initially bare NiO(100), after replacing 0.7 O per nm² by 2 Cl each, 1.38 nm² cell by r2SCAN+rVV10 (remark: from a provisional projection) -> mean Cl-Ni ICOHP (added Cl bonded to 4 Ni) -1.35 eV, mean Cl-Ni bond order ICOBI (added Cl bonded to 4 Ni) 0.19